Simulation summary

formula  space group  system  method  remark  heat of formation [eV per atom]
AgCa2AlTe4  I-42m  -  vdW-DF-cx  doubtful: it includes the strain energy of another functional's geometry  -0.77
orthorhombic Cu<sub>3</sub>NiSe<sub>2</sub>S<sub>2</sub>  Cmm2  -  PET-OMat-S (machine-learned potential)  -  -0.15
trigonal VPt<sub>3</sub>Se<sub>4</sub>Te<sub>4</sub>  P3m1  spins ferromagnetic  LDA  doubtful: it includes the strain energy of another functional's geometry  -0.35
rhombohedral tungsten boride (WB<sub>2</sub>)  R-3m  -  r2SCAN+SOC  -  -0.34
tetragonal MnNi<sub>6</sub>In intermetallic  P4/mmm  -  PBEsol  -  -0.08
cubic hafnium carbide (HfC<sub>12</sub>)  Fm-3m  -  HSE06  doubtful: it includes the strain energy of another functional's geometry  2.42
LiTaIrAl  F-43m  -  PBEsol  -  -0.66
cubic palladium silicide (PdSi<sub>2</sub>)  Fm-3m  -  HSE06  doubtful: it includes the strain energy of another functional's geometry  -0.22